crystal & space group & system & theory & remark & result \\
\hline
amorphous InGaZnO4 & - & O atom (bonded to 2 In, 1 Ga and 1 Zn at 1.90 to 2.25 Å), defect-free, quenched sample 2 & LAK on r2SCAN geometries & such values missed their lab check; a learned potential made the glass & quadrupole coupling C_Q of ¹⁷O -3.66 MHz \\
Ru & P6$_3$/mmc & suspended (10$\bar{1}$0)-oriented film, 1.17 nm in thickness,, atomic layers: 10, termination: Ru on both faces, cut 0.78 Å above the adjacent layer, top-face adsorbate: ordered N, 8.7 at./nm², temperature: 300 K, transport direction: [1$\bar{2}$10] & RPBE on rescaled r2SCAN geometries & not checked against measurements; functionals differ widely on its moments & ballistic conductance per width 17.8 G₀/nm; ballistic conductance per cross-sectional area 1.17 ×10¹⁵ S/m²; ratio to the bulk's ballistic conductance per area 0.813; ratio to the bulk's conductivity (at the same constant relaxation time) 0.560; share of the ballistic conductance in the majority spin channel 50 %; ratio to the clean film's ballistic conductance (along the same crystal direction) 0.872 \\
amorphous In-Zn oxide (In:Zn = 1:1) & - & O atom (bonded to 3 In and 1 Zn at 2.00 to 2.26 Å), defect-free, quenched sample 4 & r2SCAN with semicore states & such values missed their lab check; a learned potential made the glass & quadrupole coupling C_Q of ¹⁷O -1.22 MHz \\
gas-phase dissociation ZnCl2(thf)⁺ → ZnCl2 + THF⁺ & - & thf: tetrahydrofuran & ωB97M-V//ωB97X-D3(BJ) & not checked against measurements & dissociation energy at 0 K 0.20 eV \\
Si-I & - & H–vacancy complex ($\mathrm{H_{i}}$–$\mathrm{V_{Si}}$), lowest-energy configuration for each charge state & HSE06 hybrid DFT & - & transition level above the valence band top at a hydrostatic volume change of -1.5% (+1/0) 0.133 eV; transition level above the valence band top at a hydrostatic volume change of +1.5% (+1/0) 0.245 eV; transition level above the valence band top at +2% biaxial strain in the (001) plane in the most favourable orientation (+1/0) 0.045 eV; transition level above the valence band top at +1% strain under uniaxial stress along [110] in the most favourable orientation (+1/0) 0.178 eV \\
B3 AlSb & - & Mg replacing Al ($\mathrm{Mg_{Al}}$), in the q = -1 charge state & r2SCAN meta-GGA & - & displacement of Mg from the lattice site 0.00 Å \\
Al:ZrO$_2$ in the antipolar Pbca phase, 6.25 cation% Al, with compensating V_O on 1.56% of O sites & - & Zr$_{30}$Al$_2$O$_{63}$ SQS supercell, one configuration, matched to the polar phase's (111) plane at +2% biaxial strain, own lowest-energy orientation & DFT (PBEsol) & not checked against measurements & calculated band gap (counting any defect levels) 3.58 eV \\
HCN(ads) on NiAl(110) with Al/Ni termination & - & - & optB88-vdW//rev-vdW-DF2 & the same calculation in rev-vdW-DF2 missed its lab check & adsorption energy (negative if bound) -1.16 eV; formation energy (against CH4(g), NH3(g) and H2(g)) 1.93 eV \\
beryllium- and silicon-codoped wurtzite GaN, with 16.7% and 16.7% of cation sites occupied, respectively & - & fully relaxed, single Ga$_{32}$Be$_8$Si$_8$N$_{48}$ SQS, single domain & DFT-LDA & not checked against measurements & elastic constant C11 375 GPa; elastic constant C12 128 GPa; elastic constant C13 99 GPa; elastic constant C33 421 GPa; elastic constant C44 106 GPa \\
reaction SiFI3(g) + e⁻ → SiFI2⁺(g) + I⁻(g) + e⁻ & - & - & ωB97M-V//ωB97X-D3(BJ) & not checked against measurements & thermochemical threshold energy at 0 K 7.56 eV \\
gaseous RuFCl2 & - & name: dichlorofluororuthenium & B2GP-PLYP-D3(BJ)//ωB97X-D3(BJ) & not checked against measurements & anion vertical detachment energy 4.15 eV \\
dissociation of adsorbed NHNH into adsorbed NHN and H on W(110) & - & - & rev-vdW-DF2 & not checked against measurements & reaction energy (each species adsorbed separately) -0.49 eV \\